Calculated properties

step in which adsorbed HCOOH and adsorbed F react to give adsorbed HCOO and adsorbed HF on Mo(321) by rev-vdW-DF2 → transition-state O–H bond length for the bond being broken 1.25 Å, H···F distance in the TS geometry (bond making) 1.15 Å, imaginary frequency of the transition state (magnitude, rigid slab) 404 cm⁻¹, Bader charge on the adsorbate in the transition state (net) -1.49 e, ZPE(TS) − ZPE(reactant state) -0.12 eV
OH* dissociation to H* and O* on the Ru(10-15) surface by rev-vdW-DF2 → transition-state O–H bond length for the bond being broken 1.42 Å, imaginary frequency of the transition state (magnitude, rigid slab) 1323 cm⁻¹, Bader charge on the adsorbate in the transition state (net) -0.75 e, ZPE(TS) − ZPE(reactant state) -0.21 eV